r2SCAN+rVV10 run on TiN(100) [Fm3̄m]/Nb₃Sn(110) [Pm3̄n] junction finished: ideal work of separation = 3.02 J/m^2, minimum atom–atom distance between film and substrate = 2.08 Å, contact potential difference (CPD) = -0.837 eV
r2SCAN+rVV10 run on interface between Tl(0001) and Ca-terminated CaZrO₃(010) (orthorhombic perovskite structure) (remark: this method failed a lab check: a work of adhesion's change between two substrates) finished: ideal work of separation = 0.580 J/m^2, work of adhesion (limited to the metal's work of cohesion) = 0.579 J/m^2, wetting angle = 76.5 degrees